Task: estimate the DFT-HSE06 result for tetragonal Hf₂MoRu (P4/mmm, No. 123).
Answer: DOS within ~0.2 eV of EF 0.769 states/eV per atom and average electron speed at the Fermi level 6.037 10⁵ m/s

Q: What does HSE12 give for tetragonal LaGa₃Al₄ (P4/mmm, No. 123)?
A: The DOS within ~0.2 eV of EF is 0.314 states/eV per atom.

Task: estimate the DFT-PBEsol result for tetragonal ZnTaN₂ (I4₁/amd, No. 141) (in the unit cell of MgTaN₂).
Answer: DOS within ~0.2 eV of EF 0.234 states/eV per atom

Task: estimate the DFT (LDA) result for ZrRuNiMg (F-43m) (on the lattice of ZrRuNiIn).
Answer: DOS within ~0.2 eV of EF 0.374 states/eV per atom and average electron speed at the Fermi level 3.381 10⁵ m/s

Q: What does DFT-PBEsol give for 1T-PdSe2 (P-3m1) (at 5 GPa)?
A: The DOS within ~0.2 eV of EF is 0.421 states/eV per atom.

Task: estimate the DFT-r2SCAN result for PdNiSn (P4/nmm).
Answer: DOS within ~0.2 eV of EF 0.254 states/eV per atom, Drude plasma energy ħω_p averaged over directions 3.332 eV, in-plane Drude plasma frequency 3.463 eV, bare c-axis plasma frequency ωp,c 3.054 eV, directionally averaged resistivity–mean free path product 25.09 10⁻¹⁶ Ω m² and basal-plane resistivity scaling figure of merit (ρ0λ) 23.12 10⁻¹⁶ Ω m²

Task: estimate the N12 result for tetragonal La₂PtCuC (P4/mmm, No. 123).
Answer: DOS within ~0.2 eV of EF 0.819 states/eV per atom

Q: What does HSE12 give for orthorhombic Mo₆B₃C (Amm2, No. 38)?
A: The DOS within ~0.2 eV of EF is 0.353 states/eV per atom.

Q: What does DFT-HSE06 give for BaMgSb (I4/mmm)?
A: The DOS within ~0.2 eV of EF is 0.110 states/eV per atom, the modulus of rigidity (Hill average) is 23.55 GPa, the Young's modulus E in the Hill approximation is 57.27 GPa, the elastic stiffness c11 is 64.64 GPa, the elastic stiffness c12 is 34.00 GPa and the elastic stiffness c13 is 11.58 GPa.

Q: What does DFT-r2SCAN give for tetragonal Hf₂Si (I4/mcm, No. 140) (-1% uniaxial strain parallel to [110])?
A: The DOS within ~0.2 eV of EF is 0.354 states/eV per atom, the energy relative to the unstrained structure is 1.454 meV per atom and the σ (uniaxial, tension positive) is -2.479 GPa.

Q: What does DFT (LDA) give for HfPtNiZn (F-43m) (-1% biaxial strain in the (111) plane)?
A: The DOS within ~0.2 eV of EF is 0.556 states/eV per atom, the average electron speed at the Fermi level is 5.010 10⁵ m/s, the energy relative to the unstrained structure is 2.270 meV per atom and the avg. in-plane stress (+ = tension) is -2.280 GPa.

Task: estimate the r2SCAN+D4 result for monoclinic La₂Ag₂O₅ (C2/m, No. 12) (-4.5% (100) biaxial strain).
Answer: DOS within ~0.2 eV of EF 0.286 states/eV per atom, energy relative to the unstrained structure 44.98 meV per atom and avg. in-plane stress (+ = tension) -11.04 GPa

Task: estimate the DFT-HSE06 result for tetragonal Ta₅V (P4/mmm, No. 123) (uniaxial strain ∥ [110]: +3%, transverse dimensions constant).
Answer: DOS within ~0.2 eV of EF 1.141 states/eV per atom, energy relative to the unstrained structure 14.44 meV per atom and σ (uniaxial, tension positive) 7.944 GPa

Q: What does rVV10 give for rhombohedral Ge₂MnSe₄ (R-3m, No. 166) (at 1 GPa) (remark: doubtful: two programs disagree under rVV10)?
A: The DOS within ~0.2 eV of EF is 0.464 states/eV per atom and the spin polarization ratio near the Fermi energy is -18.09 %.

Q: What does OFR2 give for SrAl2 (P4/nmm)?
A: The DOS within ~0.2 eV of EF is 0.244 states/eV per atom.

Task: estimate the DFT-r2SCAN result for Zr5Nb3 (P4/mmm).
Answer: DOS within ~0.2 eV of EF 1.693 states/eV per atom

Q: What does DFT-PBEsol give for Si7C (Pm) (on the lattice of Ge7C)?
A: The DOS within ~0.2 eV of EF is 0.076 states/eV per atom.

Q: What does LDA (VWN) give for TiRh2 (Cmmm) (+0.5% biaxial strain in the (001) plane)?
A: The DOS within ~0.2 eV of EF is 0.710 states/eV per atom.

Task: estimate the DFT-r2SCAN result for FeB-type MnB (+2% (100) biaxial strain).
Answer: DOS within ~0.2 eV of EF 0.213 states/eV per atom, spin polarization ratio near the Fermi energy -18.89 %, largest on-site spin moment 2.238 Bohr magnetons, energy relative to the unstrained structure 11.08 meV per atom and avg. in-plane stress (+ = tension) 10.38 GPa

Task: estimate the HSE12 result for Nb4W (I4/m).
Answer: DOS within ~0.2 eV of EF 0.873 states/eV per atom

Q: What does DFT-PBEsol give for cubic ZrNb₃C₄ (Pm-3m, No. 221)?
A: The DOS within ~0.2 eV of EF is 0.336 states/eV per atom.

Task: estimate the DFT-PBEsol result for orthorhombic Ta₃GaC (Cmcm, No. 63).
Answer: DOS within ~0.2 eV of EF 0.384 states/eV per atom, modulus of rigidity (Hill average) 109.0 GPa, Young's modulus E in the Hill approximation 282.9 GPa, isotropic Poisson ratio (VRH) 0.297, longitudinal sound velocity vl (polycrystalline) 5.121 km s⁻¹ and transverse wave speed cT in a polycrystalline solid 2.750 km s⁻¹

Task: estimate the HSE12s+SOC result for tetragonal Ti₃Ru (P4/mmm, No. 123).
Answer: DOS within ~0.2 eV of EF 0.886 states/eV per atom and average electron speed at the Fermi level 3.195 10⁵ m/s

Q: What does DFT (LDA) give for ScPtCoIn (F-43m)?
A: The DOS within ~0.2 eV of EF is 0.592 states/eV per atom, the average electron speed at the Fermi level is 3.910 10⁵ m/s, the spin polarization ratio near the Fermi energy is -12.30 % and the largest on-site spin moment is 0.838 Bohr magnetons.